Computed values

crystal, space group, theory, hyperbolic bandwidth [eV], average interband ε₂ between 800 and 2500 nm
FePt2Ag, R-3m, r²SCAN, 0.00, 31
Ti2TaW6, C2/m, r²SCAN, 0.00, 54
Ir4PtIn5, P4/mmm, r²SCAN, 0.00, 21
NiCuZn2, P4/mmm, r²SCAN, 0.00, 22
Mg3Rh5Si2, P4/mbm, r²SCAN, 0.00, 35
MnFeZnGa, I-4m2, r²SCAN, 0.00, 23
Y2RuPt3Ge4, P-4m2, r²SCAN, 0.00, 31
CaNiGaSi, R3m, r²SCAN, 0.00, 17
Ca3Mg2Zn2, C2/m, r²SCAN, 0.00, 40
Pt2AgAu, R-3m, r²SCAN, 0.00, 32
NiPd2S2, Ibam, r²SCAN, 0.00, 36
MgNiP, P-62m, r²SCAN, 0.00, 14
Mg3HfZr12, P4/mmm, r²SCAN, 0.00, 57
MgPd8Cu2, C2/m, r²SCAN, 0.00, 51
VW4Mo, P-3m1, r²SCAN, 0.00, 30
Ca3ScMg4, P4/mmm, r²SCAN, 0.00, 19
V3SiN, Cmcm, r²SCAN, 0.00, 50
ScMgB, R-3m, r²SCAN, 0.00, 26
Ac2SI2, R-3m, r2SCAN+rVV10, 1.00, 17
Y2AuC, P63/mmc, r²SCAN, 0.00, 15
La5PdZn4, P4/mmm, r²SCAN, 0.00, 36
ZrGa3Al2, Cmmm, r²SCAN, 0.00, 58
Ba2AlGe, Amm2, r²SCAN, 0.00, 12
Pd2NbGa, P4/mmm, r²SCAN, 0.00, 27
V2RhPd, P4/mmm, r²SCAN, 0.00, 41
CaNiGa3, I4mm, r²SCAN, 0.00, 33
Ti4PN3, P63/mmc, r²SCAN, 0.00, 58
Sr2IrPt3Sb4, P-4m2, r²SCAN, 0.00, 28
ordered BaAu2In0.5Al1.5, P-4m2, r²SCAN, 0.00, 41
CuGa, C2/m, r²SCAN, 0.00, 29
CaMgCu, Cmcm, r²SCAN, 0.00, 34
SrLa2Pd2, P4/mbm, r²SCAN, 0.00, 35